Q: What does r²SCAN give for Ti3C2N (P-3m1) (+0.8% uniaxial strain along [1-100])?
A: The D(E) averaged from about 0.2 eV below to about 0.2 eV above EF is 0.221 states/eV per atom, the strain energy Es is 0.975 meV atom⁻¹ and the stress along the uniaxial loading direction (positive for tension) is 3.961 GPa.

Q: What does HSE06+D3(BJ) give for triclinic Sb3P (P-1, triclinic)?
A: The D(E) averaged from about 0.2 eV below to about 0.2 eV above EF is 0.059 states/eV per atom.

Q: What does r²SCAN+rVV10 give for monoclinic Ca2Si3 (C2/m, monoclinic) (remark: doubtful)?
A: The D(E) averaged from about 0.2 eV below to about 0.2 eV above EF is 0.355 states/eV per atom.

Q: What does TM give for orthorhombic AuScC2 (Amm2, orthorhombic)?
A: The D(E) averaged from about 0.2 eV below to about 0.2 eV above EF is 0.365 states/eV per atom and the avg. Fermi velocity vF is 4.134 10⁵ m/s.